Hf4Ni7Ge6 (Im-3m), Pd substituting for Ni (6-fold site), 14.3% Pd by r2SCAN -> cell length a 7.897 Å, average nearest-neighbor distance at the 6-coordinate dopant site 2.549 Å, volume change per atom 2.248 %